- wurtzite GaN (space group P63mc), Mn on Ga's site next to interstitial F, charge 0, spin 3/2, about Cs symmetry, nucleus: Ga with 4 N at 1.95 to 2.05 Å and 1 F at 2.04 Å, 3.15 Å from the atom with the most spin, mean of 2 alike: PBEsol on HSE06 geometries (remark: the isotropic part lacks core polarization) Fermi contact term for ⁶⁹Ga 13.9 MHz, ⁶⁹Ga anisotropic hyperfine parameter b (A∥ = a + 2b) 1.74 MHz
- β-Ga2O3 (space group C2/m), Ag on Ga's site, charge -1, spin 1/2, on the Ga site with 6 O at a mean 2.00 Å, about C1 symmetry, nucleus: Ga with 6 O at 1.95 to 2.10 Å, 3.14 Å from the atom with the most spin: r2SCAN on HSE06 geometries (remark: the isotropic part lacks core polarization; in a test radical the isotropic part was over 25% off the all-electron value) Fermi contact term for ⁶⁹Ga -22.7 MHz, ⁶⁹Ga anisotropic hyperfine parameter b (A∥ = a + 2b) -0.21 MHz
- zinc-blende GaAs, pair made of a missing As atom and substitutional Si on the As site, charge -1, spin 1/2, about C1 symmetry, nucleus: Ga with 4 As at 2.44 to 2.46 Å, 4.12 Å from the atom with the most spin: PBEsol on HSE06 geometries (remark: this charge is never the stable one; the isotropic part lacks core polarization) Fermi contact term for ⁶⁹Ga 154 MHz, ⁶⁹Ga anisotropic hyperfine parameter b (A∥ = a + 2b) 5.10 MHz